First-principles data

Calculations on CaPt3ZnAl (P2/m) with r2SCAN meta-GGA yield a mean distance between the Pt site and its first-shell neighbors of 2.833 Å.